Simulation summary

formula; symmetry; functional; atomic volume [Å³/atom]
LiO2Ti; P-3m1, trigonal; MACE-MPA-0 (machine-learned potential); 9.5
AsTa; Fdd2, orthorhombic; DFT-PBE; 17.6